According to PET-MAD-S 1.6+D3(BJ) (machine-learned potential), Fr2CuAgTiTe4 in C222 has a V/N of 34.7 Å3/atom.